Computed values

With r2SCAN+rVV10, we obtain for wurtzite-kesterite Ag2ZnSiS4 a density of 4.42 g/cm³, an energy above competing phases of -12 meV/atom and a cohesive energy of 3.75 eV/atom. When it is measured, the density is 4.366 g/cm³ (monoclinic, calculated from X-ray cell). With Boltzmann equation in r2SCAN+rVV10, we obtain for MgZn4Te5 (I-4, no. 82) (temperature: 300) a mean lattice thermal conductivity at 300 K by the Boltzmann equation in r2SCAN of 14.55 W/(m K), a lattice thermal conductivity in its worst direction at 300 K by the Boltzmann equation in r2SCAN of 14.03 W/(m K), a ratio of the best direction's lattice thermal conductivity to the worst's at 300 K by the Boltzmann equation in r2SCAN of 1.06 and a mean width of the phonons, as a share of their frequency, in r2SCAN with dispersion forces at 300 K of 1.1 %. Calculations on CrHf2O6 (P-1, no. 2) with r2SCAN+U yield a density of 8.78 g/cm³ and an energy above competing phases of 136 meV/atom. With DFT-r2SCAN, we obtain for LaAsO3 (P21/m, no. 11) a magnetic moment of 0.00 μB/atom. With HSEsol, we obtain for Cs3P2 (C2/c) a volume of 36.8 Å³/atom. With r2SCAN+rVV10, we obtain for SrY2O2(103) surface (I4/mmm, no. 139) a surface energy of 0.72 J/m2. With HSEsol, we obtain for CuAu-ordered Ga2SbAs (remark: without LO-TO splitting) a highest zone-center phonon of 254 cm-1. With r2SCAN+rVV10, we obtain for MgZn4S5 (P3m1, no. 156) a lattice thermal conductivity in its best direction at 300 K by the Boltzmann equation in r2SCAN of 23.91 W/(m K). With DFT-r2SCAN, we obtain for SrZnGe(10-12) surface (P-6m2, no. 187) a surface energy of 0.90 J/m2. Calculations on CaPdIn4 (Cmcm, no. 63) with r2SCAN+rVV10 yield a density of 7.22 g/cm³, an energy above competing phases of 10 meV/atom, a cohesive energy of 3.41 eV/atom and a states at Fermi level of 0.31 per eV per atom. Calculations on ScSe3 (P21/m) with HSE06 with spin-orbit coupling yield a band gap by HSE06 with spin-orbit coupling of 0.00 eV and a topological band gap by HSE06 of 0.00 eV. Calculations on GaS (R3m, no. 160) with r2SCAN+D4 yield a lattice thermal conductivity in its best direction at 300 K by the Boltzmann equation in r2SCAN of 40.69 W/(m K).